DFT results

At the r²SCAN level, the cubic AlIrNiHf (110) surface (space group F-43m) (AlIrNiHf termination above AlIrNiHf) shows a magnetic moment within the atomic spheres of the uppermost Ni atoms of 0.06 Bohr magnetons.